Pd_5 cluster on TiN(111) with F at 100% of the next-layer N sites, lowest form found, unreacted with the surface
functional: RPBE
remark: the same calculation in r2SCAN+rVV10 missed its lab check; rests on an intact structure that is metastable against reacting with the surface; this method wrongly makes the bulk metal magnetic; an idealized termination
E_form per atom (vs. bulk metal): 1.58 eV

rutile germanium dioxide, Hg-for-Ge substitution, net spin 0 μB at charge +2 and 1 μB at charge +1
functional: DD-r²SCAN
double donor level (2+/+) above E_v: 0.47 eV
double donor level (2+/+) below E_c: 4.53 eV

the reaction Rh(acac)3* → Rh(acac)2* + acac* on Al/Rh-terminated RhAl(110), acac: acetylacetonate
functional: r²SCAN+rVV10//rev-vdW-DF2
remark: the same calculation in rev-vdW-DF2 missed its lab check; the barrier may be far too high, as the path may not begin at the reactant's lowest pose; DFT didn't follow the whole path
forward activation barrier from the adsorbed reactant: 1.18 eV

wurtzite gallium nitride in P63mc, hexagonal, N monovacancy neighboring a Mn-for-Ga substitution, charge +1, spin 2, about Cs symmetry, nucleus: Ga with 4 N at 1.93 to 1.98 Å, 3.12 Å from the atom with the most spin, mean of 2 alike
functional: DD-PBE0 on HSE06 geometries
C_Q(⁶⁹Ga): 12.4 MHz
N↑ − N↓ in the atom's Voronoi cell: 0.002 electrons